Simulation summary

According to DFT-HSE06, a Si atom (bonded to 2 Si at 2.33 Å and 2 Ge at 2.38 to 2.39 Å; 2.7 Å from the defect's centre; 7.8 Å into the Si0.5Ge0.5 from the interface) at interstitial H (charge -1; 7.5 Å into the Si0.5Ge0.5 from the interface) in a stack of Si₀.₅Ge₀.₅ biaxially strained to match the underlying Si(001) substrate (remark: one small model of the interface) has an IAO atomic charge of silicon in the electronic ground state of 0.04 e.
According to DFT-HSE06, a Si atom (bonded to 4 O at 1.58 to 1.62 Å; 3.8 Å from the defect's centre; 3.3 Å into the amorphous SiO2 from the other interface) at interstitial C (charge +2; 3.9 Å into the amorphous SiO2 from the interface) in a stack of heterostructure of SiO₂ on 4H-SiC with (112̄0) substrate orientation (remark: one small model of the interface; includes a wider rearrangement of the stack; not converged with the cell's size) has an IAO atomic charge of silicon in the electronic ground state of 1.86 e.